DFT results

| crystal | case | functional | remark | result |
|---|---|---|---|---|
| clean TiN(100) surface | reaction Mo(NMe2)4 → C8H23MoN4* + H* (by C-H scission, on the surface's metal atoms; Mo(NMe2)4 = tetrakis(dimethylamido)molybdenum), at a gas pressure of 10 Pa, in a 1.16 nm² simulation cell | transition-state theory on optB88-vdW//r2SCAN+rVV10 | r2SCAN+rVV10 missed its lab check on sticking probabilities; crowded by its periodic images; other bonds change too; the path was followed in a higher electronic state | log10 of the reverse rate constant in s⁻¹ (250 °C) 6.5 |
| bare W(110) | reaction HfCp(NMe2)3 → C11H22HfN3* + H* (by C-H scission; HfCp(NMe2)3 = (cyclopentadienyl)tris(dimethylamido)hafnium) at a full inhibitor layer of butanal (bound by butanal → C4H7O* + ½ H2; 4.0 per nm²), less one molecule per cell,, 1.48 nm² cell, gas at 10 Pa | transition-state theory on rev-vdW-DF2//r2SCAN+rVV10 | not checked against measurements; other bonds change too; with estimated vibrations | log10 of the reverse rate constant in s⁻¹ (250 °C) -1.0 |
| a-Ta$_{2}$O$_{5}$ (4.7 OH/nm²) | reaction O-H* + Ru(C6H6)(chd) → O-Ru(C6H6)(chd·H)* (Ru(C6H6)(chd) = (benzene)(1,3-cyclohexadiene)ruthenium), at a gas pressure of 10 Pa, in a 1.27 nm² simulation cell | transition-state theory on r2SCAN+rVV10 | this method missed its lab check on sticking probabilities; a lower path may exist; one patch of a glass that a learned potential made; the path runs on past a lower product; the slab has a lower form | log10 of the reverse rate constant in s⁻¹ (250 °C) 12.7 |
| clean copper (111) surface | reaction HfCp2Cl2 → Hf(C5H5)2Cl* + Cl* (HfCp2Cl2 = dichlorobis(cyclopentadienyl)hafnium) at a full inhibitor layer of butanethiol (bound by BuSH → C4H9S* + ½ H2; 6.1 per nm²), less one molecule per cell,, at a gas pressure of 10 Pa, in a 1.48 nm² simulation cell | transition-state theory on optB88-vdW//r2SCAN+rVV10 | not checked against measurements; a product has no bond to the surface, and might desorb; a surface atom is drawn up, over an unknown barrier; an unconfirmed saddle; its electronic state is in doubt; the inhibitors move aside, over an unknown barrier; with estimated vibrations | log10 of the reverse rate constant in s⁻¹ (250 °C) 5.2 |
| clean ruthenium (0001) surface | reaction Ru(tmm)(CO)3 → Ru(tmm)(CO)2* + CO* (Ru(tmm)(CO)3 = tricarbonyl(trimethylenemethane)ruthenium) at a full inhibitor layer of methanethiol (bound by MeSH → CH3S* + ½ H2; 6.3 per nm²), at a gas pressure of 10 Pa, in a 1.57 nm² simulation cell | transition-state theory on r2SCAN+rVV10 | not checked against measurements; a spectator ligand has slipped on or left its metal; from a constrained structure, not a true saddle; the inhibitors move aside, over an unknown barrier; the top may be a constrained point on the way into the layer; with estimated vibrations | log10 of the reverse rate constant in s⁻¹ (250 °C) -0.3 |
| a-Al$_{2}$O$_{3}$ (7.2 OH/nm²) | reaction [C4H7O2]* + MoCl5 → Cl* + [C4H7O2]MoCl4* at a full inhibitor layer of butanoic acid (bound by nPrCOOH + OH* → C4H7O2* + H2O; 4.5 per nm²), at a gas pressure of 10 Pa, in a 1.11 nm² simulation cell | transition-state theory on HSE06-D3(BJ)//r2SCAN+rVV10 | not checked against measurements; from a constrained structure, not a true saddle; in the adsorbed product the ligand only bridges to the surface; one patch of a glass that a learned potential made; the constraint may raise the top; the slab has a lower form; with estimated vibrations | log10 of the reverse rate constant in s⁻¹ (400 °C) 5.1 |
| amorphous SiO2 with 4.1 OH per nm² | reaction O-H* + MoOCl4 → O-MoOCl3* + HCl at a full inhibitor layer of bis(dimethylamino)dimethylsilane (bound by SiMe2(NMe2)2 + H* → SiC4H12N* + C2H7N; 2.1 per nm²), less one molecule per cell,, 1.45 nm² cell, gas at 10 Pa | transition-state theory on HSE06-D3(BJ)//r2SCAN+rVV10 | not checked against measurements; its electronic state is in doubt; one patch of a glass that a learned potential made; the reference layer relaxed to a lower form; the slab has a lower form; with estimated vibrations | log10 of the reverse rate constant in s⁻¹ (400 °C) 8.4; log10 of the reaction probability per collision (400 °C) -5.6 |
| clean platinum (111) surface | reaction [C2H3O2]* + HfCl4 → Cl* + [C2H3O2]HfCl3* at a full inhibitor layer of acetic acid (bound by AcOH → C2H3O2* + ½ H2; 7.2 per nm²), at a gas pressure of 10 Pa, in a 1.67 nm² simulation cell | transition-state theory on r2SCAN+rVV10 | not checked against measurements; an inhibitor lifts off the surface, over an unknown barrier; an unconfirmed saddle; includes a rearrangement of the surface; with estimated vibrations | log10 of the reverse rate constant in s⁻¹ (250 °C) 2.7; log10 of the forward rate per site in s⁻¹, ignoring the reverse reaction (250 °C) 4.0 |
| a-HfO$_{2}$ (6.7 OH/nm²) | reaction O-H* + HfCp(NMe2)3 → O-Hf(C5H5)(NMe2)2* + HNMe2 (HfCp(NMe2)3 = (cyclopentadienyl)tris(dimethylamido)hafnium) at a full inhibitor layer of 3-hexyne (bound by hexyne + H* → C6H11*; 2.5 per nm²), less one molecule per cell,, at a gas pressure of 10 Pa, in a 1.19 nm² simulation cell | transition-state theory on ωB97M-V//r2SCAN+rVV10 | not checked against measurements; a spectator ligand has slipped on or left its metal; one patch of a glass that a learned potential made; with estimated vibrations | log10 of the reverse rate constant in s⁻¹ (250 °C) 11.3 |
| amorphous Si3N4 with 4.3 NH2 and 4.3 NH per nm² | reaction aniline → NHPh* + H* (by N-H scission, opening one of the surface's Si-N bonds), 1.16 nm² cell, gas at 10 Pa | transition-state theory on rev-vdW-DF2//r2SCAN+rVV10 | this method missed its lab check on sticking probabilities; its edge-sharing tetrahedra may be unusually reactive; one patch of a glass that a learned potential made; the slab has a lower form | log10 of the reverse rate constant in s⁻¹ (250 °C) 0.8 |
| Cu2O(100) with 5.6 bridging OH per nm² (a model of copper's native oxide) | reaction O-H* + HfCpCl3 → O-Hf(C5H5)Cl2* + HCl (HfCpCl3 = trichloro(cyclopentadienyl)hafnium), 1.43 nm² cell, gas at 10 Pa | transition-state theory on optB88-vdW//r2SCAN+rVV10 | r2SCAN+rVV10 missed its lab check on sticking probabilities | log10 of the reverse rate constant in s⁻¹ (250 °C) 9.2; log10 of the reaction probability per collision (250 °C) -0.2 |
| bare C54-TiSi2(001) | reaction Ru(tmm)(CO)3 → Ru(tmm)(CO)2* + CO* (Ru(tmm)(CO)3 = tricarbonyl(trimethylenemethane)ruthenium) at a full inhibitor layer of 3-hexyne (bound by hexyne → C6H9* + H*; 2.6 per nm²), less one molecule per cell,, 1.57 nm² cell, gas at 10 Pa | transition-state theory on optB88-vdW//r2SCAN+rVV10 | not checked against measurements; other bonds change too; the slab has a lower form; with estimated vibrations | log10 of the reverse rate constant in s⁻¹ (250 °C) 9.3 |
| wurtzite CoO(0001) with 5.7 bridging OH per nm² (a model of cobalt's native oxide) | reaction pyridine → C5H4N* + H* (by C-H scission), 1.40 nm² cell, gas at 10 Pa | transition-state theory on r2SCAN+rVV10 | this method missed its lab check on sticking probabilities; a lower path may exist; other bonds change too | log10 of the reverse rate constant in s⁻¹ (250 °C) 8.5 |
| monoclinic ZrO$_{2}$($\bar{1}$11), hydroxylated (4.5 bridging OH per nm²) | reaction O-H* + HfCl4 → O-HfCl3* + HCl, at a gas pressure of 10 Pa, in a 1.33 nm² simulation cell | transition-state theory on HSE06-D3(BJ)//r2SCAN+rVV10 | r2SCAN+rVV10 missed its lab check on sticking probabilities; a higher saddle may lie on the way; an unconfirmed saddle; the saddle covers only part of the step; the saddle may be that of another motion; with estimated vibrations | log10 of the reverse rate constant in s⁻¹ (250 °C) 11.1; log10 of the reaction probability per collision (250 °C) 0.0 |
| clean molybdenum (110) surface | reaction MoO2Cl2 → MoO2Cl* + Cl* at a full inhibitor layer of ethanethiol (bound by EtSH → C2H5S* + ½ H2; 5.9 per nm²), less one molecule per cell,, at a gas pressure of 10 Pa, in a 1.54 nm² simulation cell | transition-state theory on r2SCAN+rVV10 | not checked against measurements; from a constrained structure, not a true saddle; the rate leaves out the wait in a deeper state, so may be far too fast; the top may be a constrained point on the way into the layer; with estimated vibrations | log10 of the reverse rate constant in s⁻¹ (400 °C) -5.5; log10 of the reaction probability per collision (400 °C) 0.0 |
| AlN(0001) (3 NH$_{2}$ + 1 NH$_{3}$ on every four surface Al atoms) with the surface product of N-H* + MoO$_{2}$Cl$_{2}$ → N-MoO$_{2}$Cl* + HCl | reaction MoO2Cl* + H2 → MoHO2* + HCl, at a gas pressure of 10 Pa, in a 1.00 nm² simulation cell | transition-state theory on r2SCAN+rVV10 | not checked against measurements; the adsorbed by-product has given its proton to another atom; the polar slab has an unscreened field; the precursor's own reaction is doubtful; the reference surface relaxed to a lower form | log10 of the reverse rate constant in s⁻¹ (250 °C) 11.3; Arrhenius activation energy of desorption of the gaseous product (250 °C) 0.51 eV; log10 of the prefactor of desorption of the gaseous product in s⁻¹ (250 °C) 16.2; log10 of the rate constant of desorption of the gaseous product in s⁻¹ (250 °C) 11.3 |